Calculated properties

Crystal; System; Method; Remark; Total mass-weighted distortion ΔQ (0/-1) [amu^½ Å]; Largest single-atom relaxation between charge states 0 and -1 [Å]
diamond cubic Si; defect pair of an interstitial O atom and an interstitial F atom (O_i–F_i), spin-polarized, total moment 1 μB at charge state 0 and 0 μB at charge state -1, not the lowest-energy structure but a metastable one at charge state 0; HISS; one charge is never the lowest (negative U); 2.31; 0.27